DFT results

compound	theory	r(Ta···Br) of the scissile bond in the transition structure [Å]	TS Al···Br distance (bond formation) [Å]	transition-state imaginary-mode wavenumber with immobile slab atoms, sign dropped [cm⁻¹]	transition-state net Bader charge of the adsorbate [e]	zero-point energy contribution to the forward activation barrier [eV]
elementary step Al(N(CH3)2)3* + TaBr5* → Al(N(CH3)2)3Br* + TaBr4* over Al3Ta(110) with Al termination	rev-vdW-DF2	3.04	2.88	68	-2.37	0.02